## polar orthorhombic (Pca21) ZrO2 with Ce on 3.12% of the cation sites, stress-free, one quasi-random Zr31CeO64 cell, uniform polarization reversal through the tetragonal structure
DFT (LDA) results
remark: not checked against measurements
ferroelectric switching barrier: 32.4 meV per formula unit
E_reversed − E_initial (dopants fixed in place): -0.1 meV per formula unit
switched charge density along c divided by two (P_s): 54.9 μC/cm²